| Crystal | Symmetry | Functional | Remark | Bulk-to-shear modulus ratio | Longitudinal wave speed cL [km s⁻¹] | Shear-wave speed cs [km s⁻¹] | Debye-averaged speed of sound [km s⁻¹] | Characteristic Debye temperature Θ [K] | Amorphous limit of the lattice thermal conductivity [W/m-K] |
|---|---|---|---|---|---|---|---|---|---|
| Rb3Mg2Cl7 | I4/mmm, tetragonal | r²SCAN+rVV10 | - | 2.16 | 4.11 | 2.20 | 2.45 | 245 | 0.53 |
| Rh2HfGe | I4/mmm | r²SCAN | metallic, and in good metals electrons carry most of the heat | 3.71 | 4.80 | 2.14 | 2.41 | 289 | 0.82 |
| CaIrAs | I41md | r²SCAN | metallic, and in good metals electrons carry most of the heat | 3.33 | 4.30 | 1.99 | 2.24 | 242 | 0.61 |
| ZnBe2S3 | Fdd2, orthorhombic | r²SCAN | - | 1.63 | 7.27 | 4.22 | 4.68 | 553 | 1.4 |
| La2TiCuAs2O2 | P-4m2, tetragonal | r²SCAN | metallic, and in good metals electrons carry most of the heat | 1.89 | 4.81 | 2.68 | 2.98 | 333 | 0.80 |
| Cd3Al2Si3O12 | Ia-3d, cubic | r²SCAN | - | 1.95 | 7.53 | 4.16 | 4.63 | 633 | 1.9 |
| TeO3 | R-3c | r²SCAN | - | 0.97 | 6.50 | 4.28 | 4.69 | 618 | 1.6 |
| Ca2Cu2Si | C2/c, monoclinic | r²SCAN | metallic, and in good metals electrons carry most of the heat | 1.91 | 5.10 | 2.83 | 3.15 | 349 | 0.83 |
| Y6SbAs2S3 | C2/m | r²SCAN | metallic, and in good metals electrons carry most of the heat | 1.53 | 5.45 | 3.22 | 3.57 | 370 | 0.80 |
| orthorhombic CaCl2 | Pnnm | r²SCAN+rVV10 | - | 2.07 | 4.55 | 2.47 | 2.75 | 272 | 0.58 |
| Pt4SeS3 | P-4m2 | r²SCAN | - | 4.22 | 4.20 | 1.78 | 2.01 | 223 | 0.60 |
| CsNa2Be6(BO3)5 | C2, monoclinic | r²SCAN | - | 2.60 | 7.79 | 3.93 | 4.41 | 587 | 1.7 |
| HfTiSi2As2 | P4mm, tetragonal | r²SCAN | metallic, and in good metals electrons carry most of the heat | 1.41 | 5.98 | 3.61 | 3.99 | 465 | 1.1 |
| WBe12 | I4/mmm, tetragonal | r²SCAN | metallic, and in good metals electrons carry most of the heat | 0.88 | 9.17 | 6.17 | 6.73 | 988 | 2.9 |
| NbMnFeSn | F-43m, cubic | r²SCAN | - | 1.88 | 5.17 | 2.89 | 3.21 | 384 | 0.98 |
| Pd5AuSb | P4/mmm, tetragonal | r²SCAN | metallic, and in good metals electrons carry most of the heat | 3.71 | 4.22 | 1.88 | 2.12 | 245 | 0.67 |
| La2Rh2Sn | C2/c, monoclinic | r²SCAN | metallic, and in good metals electrons carry most of the heat | 4.02 | 3.79 | 1.64 | 1.85 | 192 | 0.48 |
| LaCrAl5 | P4/mmm, tetragonal | r²SCAN | metallic, and in good metals electrons carry most of the heat | 1.36 | 6.06 | 3.69 | 4.08 | 445 | 1.0 |
| YMg11Au | C2/m, monoclinic | r²SCAN | metallic, and in good metals electrons carry most of the heat | 1.44 | 5.37 | 3.22 | 3.57 | 377 | 0.83 |
| AlOCl | Pca21, orthorhombic | r²SCAN+rVV10 | - | 1.40 | 4.68 | 2.83 | 3.13 | 353 | 0.83 |
| KFeF4 | Cmcm, orthorhombic | r²SCAN+U | - | 1.94 | 5.20 | 2.87 | 3.20 | 384 | 0.99 |
| Al2SbSe4 | P4/nnc, tetragonal | r²SCAN+rVV10 | - | 1.20 | 3.59 | 2.25 | 2.48 | 248 | 0.51 |
| CsSmP4O12 | P21/c, monoclinic | r²SCAN | - | 1.61 | 5.29 | 3.08 | 3.42 | 423 | 1.1 |
| Mg6CoO8 | Fm-3m | r²SCAN+U | - | 1.35 | 8.95 | 5.46 | 6.03 | 843 | 2.4 |